DFT results

Q: What does HSE06 hybrid DFT give for a neutral P monovacancy in orthorhombic ordered AlP0.25As0.75 (Pmm2, No. 25) (32-atom host supercell)?
A: The calculated widest gap near the Fermi level is 0.892 eV, the calculated gap between filled and empty levels is 0.223 eV, the net spin moment of the cell is 0.999 μB and the largest spin moment on one atom is 0.090 μB.

Task: estimate the DFT (PBE) result for monoclinic ordered In0.2Ga0.4Al0.4Sb0.4As0.6 (Cm, No. 8).
Answer: energy of mixing from InGa2Al2Sb5 and InGa2Al2As5 in the Cm structure 13.46 meV/atom

Q: What does HSE06@PBE give for a two-dimensional structure of hexagonal ordered InSe0.5S0.5 (P63mc, No. 186) (1L nanosheet) (remark: doubtful)?
A: The ionization energy is 6.56 eV.

Task: estimate the DFT-LDA result for triclinic Na4CuPdF8 (P-1, No. 2).
Answer: net magnetic moment 0.07 μB/atom